Calculations on Hf3ZrTi2Au3Cu3 [No. 35] with r2SCAN meta-GGA yield a density of states within about 0.4 eV of the Fermi level of 0.518 states/eV per atom, a highest zone-centre vibration of the computed cell of 251.8 cm⁻¹ and an energy of mixing from HfTiAuCu and HfZrAuCu in the P4mm structure of 9.043 meV/atom.

With DFT (PBEsol), we obtain for NiAuIn4 [P4/mmm] (remark: doubtful) a density of states within about 0.4 eV of the Fermi level of 0.404 states/eV per atom.

With HSEsol, we obtain for Fe3CoSn8 [No. 89] (remark: doubtful: the cell isn't fully relaxed) a density of states within about 0.4 eV of the Fermi level of 0.329 states/eV per atom, a spin polarisation near the Fermi level of -5.33 % and a largest spin moment on one atom of 3.109 μB.

Calculations on AuCu4InSn2 [No. 25] with optB86b-vdW yield a density of states within about 0.4 eV of the Fermi level of 0.413 states/eV per atom.

With LDA+U, we obtain for IrGaO4 [No. 65] a density of states within about 0.4 eV of the Fermi level of 0.525 states/eV per atom.

Calculations on Hf6C2O [No. 162] with rev-vdW-DF2 yield a density of states within about 0.4 eV of the Fermi level of 0.730 states/eV per atom.

Calculations on TaRh [No. 123] with BLYP yield a density of states within about 0.4 eV of the Fermi level of 0.857 states/eV per atom.

With r²SCAN+rVV10, we obtain for ordered TaWSe3Te0.5S0.5 [No. 8] a density of states within about 0.4 eV of the Fermi level of 0.433 states/eV per atom.

Calculations on TaSe2 [P-6m2] (-3% biaxial strain in the (0001) plane, other dimensions held) with HSE06+D3(BJ) yield a density of states within about 0.4 eV of the Fermi level of 0.531 states/eV per atom, an energy relative to the unstrained cell of 28.85 meV/atom and a mean in-plane stress, positive in tension of -7.557 GPa.

Calculations on antiperovskite Sc3CSn with HSE06 hybrid DFT yield a density of states within about 0.4 eV of the Fermi level of 0.380 states/eV per atom.

Calculations on Mn2Ni3Cu [No. 123] with r2SCAN meta-GGA yield a density of states within about 0.4 eV of the Fermi level of 0.795 states/eV per atom, a shear modulus (Hill average) of 78.19 GPa, a Young's modulus (Hill average) of 201.6 GPa, a highest zone-centre vibration of the computed cell of 279.0 cm⁻¹, a largest spin moment on one atom of 3.652 μB and a Poisson's ratio (Hill average) of 0.289.

With optPBE-vdW, we obtain for TiNbB4 [No. 47] (1 + 1 superlattice) a density of states within about 0.4 eV of the Fermi level of 0.268 states/eV per atom, a Drude plasma energy (mean over directions) of 6.431 eV and a resistivity times mean free path, ρλ (mean over directions) of 8.896 10⁻¹⁶ Ω m².

With DFT-LDA, we obtain for Ti6HfNb2In3 [No. 65] (+1.2% biaxial strain in the (001) plane) a density of states within about 0.4 eV of the Fermi level of 1.245 states/eV per atom.

Calculations on YScPt4Zn6 [No. 71] with r²SCAN+SOC yield a density of states within about 0.4 eV of the Fermi level of 0.462 states/eV per atom.

With r²SCAN+SOC, we obtain for Ta2TiSi3C6 [No. 156] (+2.4% shear strain between [0001] and [11-20]) a density of states within about 0.4 eV of the Fermi level of 0.284 states/eV per atom, an energy relative to the unstrained cell of 1.235 meV/atom and a shear stress of 1.372 GPa.

Calculations on A15 V3Ir [Pm-3n] with HSE06 hybrid DFT yield a density of states within about 0.4 eV of the Fermi level of 0.406 states/eV per atom and a highest zone-centre vibration of the computed cell of 332.5 cm⁻¹.